- bare Mo(110), Cl atom (bonded to 3 Mo of the surface; one of 2 alike) of reacted AlMeCl2 (split into CH3Al (on Mo) and 2 × Cl (on Mo)), coverage 0.89 per nm²: r²SCAN ΔSCF on r²SCAN+rVV10 geometries (remark: not checked against measurements; other products may be lower) core-level Cl 2p3/2 binding-energy shift (relative to Cl bonded to Al in gaseous AlMeCl2, after adding the adsorbate-free surface's work function) -1.80 eV, initial-state part of the Cl 2p3/2 shift (relative to Cl bonded to Al in gaseous AlMeCl2, after adding the adsorbate-free surface's work function) 1.56 eV, final-state (screening) part of the Cl 2p3/2 shift (relative to Cl bonded to Al in gaseous AlMeCl2, after adding the adsorbate-free surface's work function) -3.36 eV
- α-cristobalite SiO2(101) slab with single (Q3) silanols at a coverage of 4.9 nm⁻², Cl atom (in ClH2NOV; bonded to V) of the adsorbed product of the step O-VOCl2* + NH3 → O-VOCl(NH2)* + HCl (earlier: VOCl3 binds at O-H and loses Cl as HCl), areal coverage of 0.61 per square nanometer: PBEsol ΔSCF on r²SCAN+rVV10 geometries (remark: not checked against measurements; the product may have lower forms) Cl 2p3/2 binding energy shift relative to Cl bonded to V in gas-phase VOCl3 -1.31 eV
- amorphous HfO2 with a surface fluorine density of 6.7 nm⁻², Cl atom (bonded to 2 F, and to O of the surface) of intact adsorbed ClF3, areal coverage of 0.84 per square nanometer: HSE06 ΔSCF on r²SCAN+rVV10 geometries (remark: not checked against measurements; one small patch, and a learned potential made the glass; the surface is metastable, as it has a lower form; partly dissociated, with a bond stretched by over 18%; at best metastable, as a reacted form is lower; less sure, as electrons probably drifted into a level that the hole pulls down) ΔEB(Cl 2p3/2) relative to Cl bound to 3 F in ClF3(g) -2.81 eV
- silicon (100) surface in the 2×1 reconstruction with one hydrogen atom bonded to each dimer atom, Cl atom (bonded to Mo, and to Si of the surface) of intact adsorbed MoOCl4, areal coverage of 0.85 per square nanometer: PBEsol ΔSCF on r²SCAN+rVV10 geometries (remark: not checked against measurements; partly dissociated, with a bond stretched by over 18%; at best metastable, as a reacted form is lower; a bond of the surface opens) Cl 2p3/2 binding energy shift relative to Cl bonded to Mo in gas-phase MoOCl4 -1.64 eV
- hydroxylated wurtzite ZnO(0001), with 5.6 bridging OH per nm², Cl atom (in Cl4Ta; bonded to Ta; Cl-Ta 2.42 Å) of reacted TaCl5 (split into Cl4Ta (on O and Zn) and Cl (on Zn)), coverage 0.92 per nm²: HSE06 ΔSCF on r²SCAN+rVV10 geometries (remark: not checked against measurements; the slab has an unscreened polarization field; other products may be lower) Cl 2p3/2 binding energy shift with respect to the mean Cl bonded to Ta in the free TaCl5 molecule (5 atoms) -4.79 eV
- bare W(110) surface, Cl atom (in ClSi; bonded to Si) of reacted SiCl2 (split into ClSi (on W) and Cl (on W)), areal coverage of 0.88 per square nanometer: RPBE ΔSCF on r²SCAN+rVV10 geometries (remark: not checked against measurements; other products may be lower) ΔBE(Cl 2p3/2) vs. Cl bonded to Si in SiCl2(g) (adsorbate-free surface work function Φ added) -2.39 eV
- (111)-oriented CoSi2 with a bare surface ending in the atomic planes Si, Co, Si, Cl atom (bonded to Si and Co of the surface) of reacted PCl3 (split into P (on Co and Si), 2 × Cl (on Si) and Cl (on Co and Si)), areal coverage of 0.91 per square nanometer: PBEsol ΔSCF on r²SCAN+rVV10 geometries (remark: not checked against measurements; other products may be lower) ΔBE(Cl 2p3/2) vs. Cl bonded to P in PCl3(g) (adsorbate-free surface work function Φ added) -1.98 eV
- F/AlN(0001) at θ = 0.75 F per surface Al, Cl atom (bonded to Zr; one of 2 alike) of intact adsorbed ZrCl4, areal coverage of 1.00 per square nanometer: PBEsol ΔSCF on r²SCAN+rVV10 geometries (remark: not checked against measurements; the slab has an unscreened polarization field; a bond of the surface opens) Cl 2p3/2 binding energy shift relative to Cl bonded to Zr in gas-phase ZrCl4 -1.09 eV